ordered AlAs$_{0.5}$P$_{0.5}$ [P$\bar{4}$m2]; GW (G0W0 from PBE); calculated smallest direct gap 2.153 eV
GeSi$_{2}$N$_{4}$ [Imma], +1.6% biaxial strain in the (001) plane; PBEsol; mean electron mass 0.32 electron masses